DFT results

With r2SCAN+rVV10, we obtain for the reaction O-H* + SiBr4 → O-SiBr3* + HBr (first ligand exchange) on hydroxylated α-Al$_{2}$O$_{3}$(0001) (15.3 bridging OH nm⁻²) (computational cell spanning 1.37 nm^2) a top of the slab's occupied states referenced to vacuum before the step of -5.57 eV, an energy of the slab's lowest unoccupied state relative to the vacuum level before reaction of -0.60 eV, a vacuum-aligned highest occupied eigenvalue of the slab in the final state without any gas-phase product of -6.15 eV and a slab LUMO energy relative to vacuum after the reaction step (any gaseous product removed) of -1.81 eV.